Calculated properties

rev-vdW-DF2 run on bare Mo(110) substrate, ordered monolayer of C6H6O (R-OH → RO* + ½ H2, R = phenyl), 3.58 molecules per square nanometre, with 1 in the computational cell (remark: this kind of calculation missed its lab check; a ring has leant over, and binds through its carbons) finished: z_max(molecules) − z_max(uncoated surface), excluding H atoms = 3.9 Å
rev-vdW-DF2 run on bare Co(0001) substrate, ordered monolayer of the thiol C11H25NS (R-SH → RS* + ½ H2, R = 11-aminoundecyl), 3.81 molecules per square nanometre, with 1 in the computational cell (remark: this kind of calculation missed its lab check) finished: z_max(molecules) − z_max(uncoated surface), excluding H atoms = 11.8 Å
rev-vdW-DF2 run on unfunctionalized TiN(100), ordered monolayer of the alcohol C4H10O (R-OH → RO* + ½ H2, R = butyl), 4.48 molecules per square nanometre, with 2 in the computational cell (remark: this kind of calculation missed its lab check) finished: z_max(molecules) − z_max(uncoated surface), excluding H atoms = 5.4 Å
rev-vdW-DF2 run on bare Ag(111), ordered monolayer of the carboxylic acid C7H5F9O2 (R-COOH → RCOO* + ½ H2, R = 1H,1H,2H,2H-perfluorohexyl), 2.78 molecules per nm², 1 per cell (remark: this kind of calculation missed its lab check) finished: z_max(molecules) − z_max(uncoated surface), excluding H atoms = 8.8 Å